Within DFT (r2SCAN), rhombohedral perovskite LaAlO3 is found to have a calculated Kane energy of the transition across the least direct gap of 0.02 eV.
Within DFT-PBE, Ta5Mo2Re (space group P4/mmm, No. 123) is found to have a volume of 17.1 Å³/atom.
LiCd2InTe4 (space group I-42m, No. 121) was studied in r²SCAN+rVV10, where its formation energy equals -0.63 eV/atom.
Ba3Pt2Bi3 (space group Cm, No. 8) was studied in r²SCAN with spin-orbit coupling, where its mean spin splitting at the Fermi level in r2SCAN equals 122 meV.